beta-Ga2O3, Si_O, 1×10²⁰ cm⁻³ neutral defects, Si relaxed away from the ideal threefold O position shared by two Ga-centered tetrahedra / r2SCAN + T-matrix and Boltzmann transport (remark: this method missed its lab check) / mean phonon-defect scattering rate τ⁻¹ at a frequency of 1.5 THz: 2.7 ns⁻¹ / mean phonon-defect scattering rate τ⁻¹ at a frequency of 2 THz: 14 ns⁻¹ / mean phonon-defect scattering rate τ⁻¹ at a frequency of 3 THz: 120 ns⁻¹ / mean phonon-defect scattering rate τ⁻¹ at a frequency of 4 THz: 120 ns⁻¹ / mean phonon-defect scattering rate τ⁻¹ at a frequency of 6 THz: 130 ns⁻¹
clean Ni(111) single-crystal surface, ordered monolayer of the phosphonic acid C6H7O3P (R-PO(OH)2 → RPO3* + H2, R = phenyl), coverage 4.81 molecules nm⁻², 2 per surface cell / BEEF-vdW on rev-vdW-DF2 geometries (remark: not checked against measurements; uncertain by about 0.2 μB) / adsorbate-induced shift in the spin moment of the FM slab: 0.7 μB per molecule
a single Ir adatom at a B step (with a triangular microfacet) of Re(0001) / transition-state theory on r2SCAN+rVV10 (remark: this method missed its lab check on barriers; the prefactor is assumed, and may be tenfold off) / rate constant k(25 °C) per path for descent of the step by the exchange mechanism: 3500 s⁻¹ / rate constant k(100 °C) per path for descent of the step by the exchange mechanism: 210000 s⁻¹ / rate constant k(250 °C) per path for descent of the step by the exchange mechanism: 2.3e+07 s⁻¹ / rate constant k(400 °C) per path for descent of the step by the exchange mechanism: 3.1e+08 s⁻¹
SiH3Cl adsorbed on a silicon-terminated TaSi2(10-12) slab precovered with 9.2 chlorine atoms per nm², surface cell area 1.53 nm² / r2SCAN+rVV10//rev-vdW-DF2 (remark: the same calculation in rev-vdW-DF2 missed its lab check on clean surfaces; the surface itself rearranges; the layer rearranges into a lower form than its reference; may include a further rebuilding of the surface; the layer is metastable) / energy of adsorption (negative = exothermic): -0.25 eV
rhombohedral YOF in R-3m, P_O / DD-RSH-CAM (remark: an unsure finite-size correction; the host's gap may be too wide; this method missed its lab check) / transition level ε(5+/7+) measured from the VBM: 4.03 eV / transition level ε(5+/7+) measured down from the CBM: 4.49 eV
SiH3CH3* → CH3* + SiH3* on iPr-amd-precovered (1.3 nm⁻²) Ni/Si-terminated NiSi(111), 1.54 nm² cell, iPr-amd: N,N'-diisopropylacetamidinate / RPBE//rev-vdW-DF2 (remark: an adsorbed state may be short-lived; only an estimate, as no saddle converged; the reactant is unbound in this method, so this means little) / activation energy from the adsorbed reactant: 1.64 eV
reaction Ti(CH3)2Cp2* → Ti(cyclo[CCHCHCHCH])(CH3)2(Cp)* + H* on Si-terminated C54-TiSi2(111) precovered with 5.5 I per nm², surface cell area 1.82 nm² / harmonic transition-state theory on r2SCAN+rVV10//rev-vdW-DF2 (remark: the same calculation in rev-vdW-DF2 missed its lab check on clean surfaces' barriers; the surface itself rearranges; the layer rearranges into a higher form than its reference, and a lower one may exist; may be too fast, as any rise to the separated fragments isn't counted) / 200 °C forward rate constant, log10(k/s⁻¹): -0.9 / 300 °C forward rate constant, log10(k/s⁻¹): 1.3 / 400 °C forward rate constant, log10(k/s⁻¹): 3.0 / log10 of the reactive sticking probability at 300 °C, assuming no blocking by the layer: -10.9
thermal ALD of CuAl2 on Al/Cu-terminated θ-CuAl2(101) from [CuI]3, then AlCl3, then H2, doses: 10 Pa for 2 s then 100 Pa for 10 s then 100 Pa for 10 s, with 5 s purges / a mean-field microkinetic model on rev-vdW-DF2 (worse than guessing on published processes) (remark: this model missed its lab check; growth may be false or begin too cold, as the functionals may put it too far downhill; growth from the precursor alone may be false; saturation is unsure, as dense layers rebuild the surface; by-products leave only because the model's crowding weakens their binding; unlimited, CVD-like growth from an endless supply of gas, off the film's composition, with solid CuI favoured; growth may be false, as a reactant would probably just condense) / net Al growth per cycle at 100 °C: 0.00 atoms/nm² / net Cu growth per cycle at 100 °C: 14 atoms/nm²
fluorinated wurtzite ZnO(10-10), with 11.9 F per nm², etch step *ZnF + *O + HF(g) + H2O(g) → *ZnF-F + *O-H + H2O(g), where F is shared with Zn and Zn (HF splitting its H-F bond over ZnF and O, with H2O as the proton's relay), at a site with one Zn that starts bonded to O at 1.88, O at 1.93, O at 1.99 and F at 2.05 Å, 1.34 nm² cell / r2SCAN+rVV10 (remark: the surface is metastable, as it has a lower form) / change in outward dipole moment per cell after the reaction step and removal of any gaseous product, relative to the surface before the step: 0.15 e Å
wurtzite GaN, Va_Ga-O_N associate, total magnetization (μB): 2 for q = 0, 1 for q = -1 / DD-r2SCAN (remark: the spin is unsure) / mass-weighted atomic displacement between the relaxed 0 and -1 charge states: 1.75 amu^½ Å / peak atomic displacement for the 0/-1 charge-state pair: 0.12 Å
non-crystalline In-Ga oxide of metal composition In:Ga = 1:1, O atom (neighbours Ga at 1.96 Å (which has 4 O), Ga at 2.00 Å (4 O), In at 2.15 Å (5 O), In at 2.23 Å (6 O); 2.98 Å from the defect) at an O vacancy (charge +2; the missing O was bonded to 1 In and 2 Ga; nearest metals In at 2.2 Å, Ga at 2.4 Å, Ga at 2.8 Å, In at 2.9 Å and In at 3.4 Å) / HSE06 on r2SCAN geometries (remark: such values missed their lab check; a learned potential made the glass; includes a lasting rearrangement of the glass) / ¹⁷O quadrupole coupling constant (C_Q): 1.64 MHz / electric field gradient asymmetry parameter: 0.43
zinc-blende GaAs in F-43m, W_Ga, charge +1, spin 1, about Td symmetry, nucleus: W with 4 As at 2.46 Å, part of the defect and with the most spin / HSE06 / Voronoi atomic spin population ρ: 1.669 electrons / local s-channel spin population (PAW-sphere projection): 0.127 electrons / p-orbital spin population in the atom's PAW sphere: 0.001 electrons / d contribution to the site's PAW-sphere spin magnetisation: 1.330 electrons / f-projected spin magnetization within the atom's PAW sphere: -0.001 electrons
initially bare 4H-SiC(11-20), after adsorbing 3.7 HCl per nm², 1.07 nm² cell / HSE06//r2SCAN+rVV10 (remark: r2SCAN+rVV10 missed its lab check on level shifts) / vacuum level shift relative to the unmodified surface, referenced to the electrostatic potential deep in the slab: 0.32 eV
a-Al2O3 functionalized with OH at 7.2 groups/nm², C atom (bonded to 3 H and N; one of 4 alike) of intact adsorbed Hf(NEtMe)4, adsorbed at an areal density of 0.45/nm² / r2SCAN+rVV10 (remark: one small patch, and a learned potential made the glass; the surface is metastable, as it has a lower form; at best metastable, as a reacted form is lower) / interatomic distance between bonded C and H atoms: 1.10 Å / interatomic distance between bonded C and N atoms: 1.46 Å / height above the topmost non-hydrogen atom of the adsorbate-free surface: 3.1 Å
uncovered (110) face of tantalum, Cl atom (bonded to 3 Ta of the surface) of the adsorbed product of the step TaCl5 → TaCl4* + Cl*, adsorbed at an areal density of 0.81/nm² / r2SCAN ΔSCF on r2SCAN+rVV10 geometries (remark: its lab check passed, but had no case like this; the product may have lower forms) / Cl 2p3/2 binding energy (referenced to the Fermi level, calibrated to one measured line): 199.83 eV
bare TiN(100), ordered monolayer of the sulfonic acid C8H18O3S (R-SO3H → RSO3* + ½ H2, R = octyl), 3.2 molecules per nm², 2 per cell / optB88-vdW on rev-vdW-DF2 geometries (remark: not checked against measurements; noisy by about 0.05 eV) / substrate work function before coating: 3.19 eV